{"compound": "Mg2Cd2Se3Te", "space_group": "Cm", "method": "PBEsol", "shear modulus (VRH average) [GPa]": 31.79, "Hill Young's modulus E_H [GPa]": 80.09, "ν_VRH": 0.260, "polycrystalline P-wave velocity [km/s]": 4.101, "aggregate shear-wave velocity V_S [km/s]": 2.337, "Debye temperature from elastic constants [K]": 272.9}
{"compound": "LiAgCdSiSe3Te", "space_group": "P1", "method": "PBEsol", "polycrystalline P-wave velocity [km/s]": 3.486, "aggregate shear-wave velocity V_S [km/s]": 1.709, "Debye temperature from elastic constants [K]": 194.3}
{"compound": "Al₂Ga₂N₃P", "space_group": "#156", "method": "PET-MAD-S 1.6 (machine-learned potential)", "shear modulus (VRH average) [GPa]": 75.87, "Hill Young's modulus E_H [GPa]": 195.2, "elastic tensor component C11 [GPa]": 241.5, "elastic tensor component C12 [GPa]": 99.59, "elastic tensor component C13 [GPa]": 95.12, "elastic tensor component C33 [GPa]": 313.6}
{"compound": "C54 TiGe2", "space_group": "Fddd", "system": "-1.5% uniaxial strain along [001]", "method": "HSE03", "calculated band gap E_g [eV]": 0.00, "measured": "unstrained TiGe2 (Fddd): band gap 0 eV (metallic, no gap)"}
{"compound": "HfNbTi2N4", "space_group": "Cmmm", "method": "PBEsol", "remark": "without LO-TO splitting", "top zone-centre optical mode [cm-1]": 634}
{"compound": "CHf₃N₃Nb", "space_group": "#123", "method": "LDA", "electronic density of states near the Fermi level (within about 0.2 eV) [states/eV per atom]": 0.322}
{"compound": "AlGa₄InN₄PSb", "space_group": "#8", "method": "PBEsol", "E_f [eV atom⁻¹]": -0.20}
{"compound": "InAlBP3", "space_group": "Cm", "method": "PBEsol", "bulk modulus K [GPa]": 95}
{"compound": "Cu₂HfLa", "space_group": "#123", "method": "r²SCAN", "E_f [eV atom⁻¹]": -0.09}
{"compound": "BMg₃N₃", "space_group": "#123", "method": "PBEsol", "elastic tensor component C33 [GPa]": 267.3, "elastic tensor component C44 [GPa]": 20.64, "ν_VRH": 0.313, "polycrystalline P-wave velocity [km/s]": 8.175, "aggregate shear-wave velocity V_S [km/s]": 4.264, "Debye temperature from elastic constants [K]": 645.0}
{"compound": "Cu₅In", "space_group": "#12", "system": "(001)-plane biaxial strain: +1.5%", "method": "r²SCAN", "remark": "without LO-TO splitting", "top zone-centre optical mode [cm-1]": 233}
{"compound": "MnNb₂Pt₄V", "space_group": "#65", "method": "PBEsol", "bulk modulus K [GPa]": 250}
{"compound": "Al₂MnV", "space_group": "#216", "method": "HISS", "cell volume per atom [Å³/atom]": 12.3}
{"compound": "GeNi", "space_group": "#129", "system": "same cell size and shape as NiSi", "method": "HSE06", "remark": "without LO-TO splitting", "top zone-centre optical mode [cm-1]": 337}
{"compound": "As₃GaIn₃Sb", "space_group": "#38", "method": "r²SCAN", "cell volume per atom [Å³/atom]": 28.6}
{"compound": "Cl₂INZn₃", "space_group": "#6", "method": "r2SCAN+rVV10", "cell parameter a [Å]": 6.176, "cell length b [Å]": 3.634, "length of lattice vector c [Å]": 6.637, "theoretical density [g/cm^3]": 4.550, "mean distance to the closest neighbouring atom [Å]": 2.148, "interaxial angle β in the conventional cell [degrees]": 91.71}
{"compound": "O₄Sc₂Sr", "space_group": "#40", "system": "(010)-plane biaxial strain: -0.5%", "method": "PBEsol", "remark": "without LO-TO splitting", "top zone-centre optical mode [cm-1]": 731}
{"compound": "Rh8CuAu", "space_group": "P4/m", "method": "HSE06", "electronic density of states near the Fermi level (within about 0.4 eV) [states/eV per atom]": 0.859, "maximum phonon frequency at Γ (simulation cell) [cm-1]": 238.0, "Rh₄Cu–Rh₄Au mixing energy (I4/m endmembers as reference) [meV per atom]": -3.190}
{"compound": "GeNbTi", "space_group": "#25", "method": "r²SCAN", "remark": "doubtful", "direction-averaged Drude plasma frequency [eV]": 3.389}
{"compound": "1T-MnSe₂", "method": "r2SCAN+rVV10", "net magnetic moment μ [μB per atom]": 1.01, "measured": "MnSe2 (P-3m1): saturation moment per atom 1.3 μB (monolayer, film, approximate, MBE-grown on GaSe-seeded GaAs)"}
{"compound": "Cl₆KNaZr", "space_group": "#82", "method": "PBEsol", "remark": "doubtful", "CBM effective mass [m0]": 2.29}
{"compound": "AsGa₃In₂P₄", "space_group": "#160", "method": "PBEsol", "Debye temperature from elastic constants [K]": 342.2}
{"compound": "high-pressure clinoenstatite (MgO₃Si)", "system": "(001)-plane biaxial strain: -1.5%", "method": "SCAN0", "calculated band gap E_g [eV]": 7.87, "measured": "unstrained MgO3Si (enstatite, Pbca): band gap 8.8 eV (300 K, normal-incidence specular reflectance)"}
{"compound": "Ag₅Co", "space_group": "#65", "method": "PBEsol", "remark": "not the ground state", "bulk modulus K [GPa]": 126}